Calculated properties

We ran DFT-PBEsol on Sr<sub>4</sub>Po<sub>3</sub>S [Pm-3m, cubic] and found that its volume is 36 Å³/atom.